Q: What does DFT-HSE06 give for IrSbTe (P2₁3, #198)?
A: The formation energy is -0.61 eV per atom.

Q: What does MACE-MPA-0 (machine-learned potential) give for Y₂La₂O (P4/mmm, #123)?
A: The formation energy is -1.12 eV per atom.

Task: estimate the SOGGA result for Cu₂PbTe₃ (Imm2, #44).
Answer: formation energy -0.01 eV per atom

Task: estimate the SOGGA11 result for TiAg₅ (P-62m, #189).
Answer: formation energy 0.06 eV per atom

Q: What does DFT-PBEsol give for CsMgRhCl₆ (P312, #149)?
A: The formation energy is -1.44 eV per atom.

Task: estimate the RPA@r2SCAN result for InAlO₃ (Pm-3m, #221).
Answer: formation energy -2.10 eV per atom

Task: estimate the PET-MAD-S 1.6 (machine-learned potential) result for TaW₂Mo₃ (P4/mmm, #123).
Answer: formation energy -0.08 eV per atom

Q: What does SevenNet-0 (machine-learned potential) give for SrYCd₄ (I-4m2, #119)?
A: The formation energy is -0.23 eV per atom.

Q: What does MACE-MPA-0 (machine-learned potential) give for ScSbSe (P4/nmm)?
A: The formation energy is -1.12 eV per atom.

Q: What does r2SCAN+SOC give for Fe2P-type Pd₂Ge?
A: The formation energy is -0.52 eV per atom.

Task: estimate the OFR2 result for W₆PbGe₂P₃ (Cmm2, #35).
Answer: formation energy 0.11 eV per atom

Task: estimate the rev-vdW-DF2 result for MgTiF₆ (C2/m, #12).
Answer: formation energy -3.49 eV per atom

Q: What does rVV10 give for Cd₆SSeTe₄ (P3m1, #156)?
A: The formation energy is -0.34 eV per atom.

Task: estimate the DFT (LDA) result for AgHg₂InTe₂Se₂ (Fmm2, #42) (remark: doubtful: it includes the strain energy of another functional's geometry).
Answer: formation energy -0.21 eV per atom

Q: What does DFT-PBEsol give for Lu₂NSeF (C2/m, #12)?
A: The formation energy is -2.36 eV per atom.

Task: estimate the DFT-HSE06 result for PdAgZn (I4mm, #107) (remark: doubtful: it relaxed to a cell whose proportions differ from the given one's by over 8%).
Answer: formation energy -0.36 eV per atom

Q: What does PBEsol+D3(BJ) give for RbH₂I (Pmmn, #59) (remark: doubtful: it includes the strain energy of another functional's geometry)?
A: The formation energy is -0.89 eV per atom.

Task: estimate the DFT-HSE06 result for CSi9 (Imm2) (remark: doubtful: it includes the strain energy of another functional's geometry).
Answer: formation energy 0.12 eV per atom

Task: estimate the mBEEF result for RbMgBi (P4/nmm).
Answer: formation energy -0.52 eV per atom

Q: What does DFT-PBEsol give for Ce2TiAlO6 (R-3)?
A: The formation energy is -3.21 eV per atom.

Task: estimate the r2SCAN+rVV10+SOC result for W₃Mo (Pmm2, #25).
Answer: formation energy 0.12 eV per atom

Task: estimate the DFT-HSE06 result for Mg₂Cd₂Sn₂Se₅S (Cm, #8).
Answer: formation energy -0.78 eV per atom

Task: estimate the LAK result for Sc₃PdGa₃Ge₂ (P-62m, #189).
Answer: formation energy -0.68 eV per atom

Task: estimate the DFT (LDA) result for NbMoGe₄ (C2/m, #12) (remark: doubtful: it includes the strain energy of another functional's geometry).
Answer: formation energy -0.30 eV per atom

Task: estimate the DFT-PBEsol result for TiCr3 (Immm).
Answer: formation energy 0.01 eV per atom

Task: estimate the LAK result for SnPb3 (Pm-3m).
Answer: formation energy 0.10 eV per atom

Task: estimate the OFR2 result for Be₃CdZn₂Se₆ (P3m1, #156).
Answer: formation energy -0.73 eV per atom

Q: What does TM give for Sr₂TiAlO₆ (Fm-3m, #225)?
A: The formation energy is -3.06 eV per atom.

Q: What does PET-MAD-S 1.6 (machine-learned potential) give for Zr8Pd (I4/mmm)?
A: The formation energy is -0.10 eV per atom.

Task: estimate the SCAN result for TaRh₂Cu (Pmmm, #47) (remark: doubtful: it includes the strain energy of another functional's geometry).
Answer: formation energy -0.47 eV per atom

Q: What does SevenNet-0 (machine-learned potential) give for ZnGaAlS₂O₂ (C2, #5)?
A: The formation energy is -1.41 eV per atom.

Task: estimate the DFT-r2SCAN result for ScZr3O (Pm-3m).
Answer: formation energy -1.17 eV per atom